First-principles data

V4CaO6 [P21/m] was studied in r2SCAN+U, where its energy gain of the most stable altermagnetic configuration over the lowest non-altermagnetic one equals -138.8 meV per magnetic atom.
The (110) surface of chalcopyrite CdGeP2 [I-42d] was studied in r²SCAN, where its surface formation energy equals 0.72 J m-2.
Cr2B3 [Cmcm] was studied in PBEsol+DMFT at 600 K with a fixed double counting, paramagnetic, where its energy gap from paramagnetic DMFT equals 0.0 eV, its DMFT mass renormalization equals 1.52, its γ_DMFT per f.u. equals 14.9 mJ/(mol K²), its largest unscreened (instantaneous) local moment along one axis within DMFT equals 2.00 Bohr magnetons and its largest long-lived local moment along one axis in paramagnetic DMFT equals 0.60 Bohr magnetons.
Al3ScN4 [Amm2] was studied in the RPA on formation and cohesion (on r2SCAN's orbitals), where its cohesive energy in the random-phase approximation equals 5.60 eV per atom and its RPA formation energy equals -1.52 eV per atom.
Within HSE06, Al4Fe2O9 [P-3c1] is found to have an average volume per atom of 9.0 A^3/atom.
The (120) surface of Y3Ag [Pnma] was studied in r²SCAN, where its surface formation energy equals 1.15 J m-2.
CaV3O8 [C2/m] was studied in r2SCAN+U (remark: the magnetic order is undecided), where its net magnetic moment μ equals 0.08 μB per atom.
Within HSE06, Sc3YO6 [Ia-3] is found to have a calculated direct gap Eg^dir of 5.47 eV.
Within r²SCAN, the (01-13) surface of In2Sc4O9 [P-3c1] is found to have a surface formation energy of 1.52 J m-2.
Sc2VO5 [P1] was studied in HSE06, where its calculated direct gap Eg^dir equals 2.30 eV, its density equals 4.18 g/cm³ and its energy relative to the most stable decomposition products equals 0 meV/atom.
γ-Ca2SiO4 was studied in derived from the RPA on the volume (on r2SCAN's orbitals), where its density (RPA) equals 2.968 g/cm³. In experiments on it, the density is 2.969 g/cm³ (olivine, from X-ray cell).
Within derived from G₀W₀@HSE06, β-B2O3 [Cmc21] is found to have a G0W0 correction to the HSE06 band gap of 1.85 eV.
Within r²SCAN, cubic spinel Zn2GeO4 [Fd-3m] is found to have a net magnetic moment μ of 0.00 μB per atom.
Within r²SCAN, the (111) surface of Cu13Li3 [Im-3m] is found to have a work function φ of 4.19 eV.
The (010) surface of BaSbF5 [Pbcm] was studied in r²SCAN, where its surface formation energy equals 0.26 J m-2.
SnTe [R3m] was studied in r2SCAN+rVV10, where its net magnetic moment μ equals 0.00 μB per atom.
Within r²SCAN, hexagonal YSi2 is found to have a net magnetic moment μ of 0.00 μB per atom.
Within r2SCAN+rVV10, Ti5Te8 [C2/m] is found to have a density of 6.23 g/cm³, an energy relative to the most stable decomposition products of -9 meV/atom, an atomization energy per atom of 4.27 eV per atom and a total DOS at the Fermi energy of 0.37 per eV per atom.
normal spinel Ga2CoO4 was studied in a test of r2SCAN's magnetic order (no splitting calculated) (remark: not an altermagnet), where its HSE06 mean altermagnetic band splitting equals 0.000 eV.
Within r²SCAN, C14 Co2Mg [P63/mmc] is found to have a maximum local magnetic moment of 1.87 Bohr magnetons, a volume magnetization μ0M of 0.94 T, a magnitude of the spin polarization at the Fermi level of 61 % and an energy of the lowest non-ferromagnetic order relative to the ferromagnetic state of 67 meV per magnetic atom.
Ti3ON3 [Cmcm] (double counting: following, bands: pbesol, kelvin: 600) was studied in PBEsol+DMFT at 600 K, where its percentage of magnetic-ion-derived states at the poorer edge of the DMFT gap Eg, reported as 0 if Eg is zero or set by a wide band equals 0.00 %.
TlTi3 [I4/mmm] was studied in r²SCAN, where its density equals 7.85 g/cm³, its energy relative to the most stable decomposition products equals 13 meV/atom, its atomization energy per atom equals 4.09 eV per atom and its total DOS at the Fermi energy equals 0.56 per eV per atom.
Within r²SCAN, the (112) surface of Zr3GeO8 [I-42m] is found to have a surface formation energy of 1.52 J m-2.
Within r²SCAN, Mn4YB4 [P2/c] is found to have a net magnetic moment μ of 0.00 μB per atom.